{"compound": "BaP3", "space_group": "C2/m", "method": "HSE06 hybrid DFT", "computed bandgap energy [eV]": 0.43}